Calculated properties

## TiTa4Nb5 (space group P4/mmm), (101) slab, slab thickness = 9.6 Å
MGGAC results
remark: doubtful
electronic DOS in a window of about ±0.2 eV centered on the Fermi energy: 1.113 states/eV per atom

## PtBi2Se (space group R-3m), (11-20) slab, slab thickness = 4.0 Å
TM results
remark: doubtful: it includes the strain energy of another functional's geometry
E_surf: 0.47 J/m2